DFT results

We ran r2SCAN on Mn₂Ni₃As (R-3m) and found that its reflectance (λ = 450 nm) is 46 %, its reflectance (λ = 550 nm) is 56 %, its reflectance (λ = 633 nm) is 60 % and its reflectance (λ = 650 nm) is 60 %.
When CaAl₂Si₆O₁₆·5H₂O (P2₁) is calculated with r²SCAN shifted to the HSE06 gap, the refractive index extrapolated to infinite wavelength is 1.49, the high-frequency relative permittivity is 2.22, the refractive index at a wavelength of 589 nm is 1.50, the long-wavelength birefringence is 0.009, the birefringence at 589 nm is 0.009 and the Abbe number (νd) is 84. Measurements on it find a refractive index of 1.498 (goosecreekite, at 589 nm).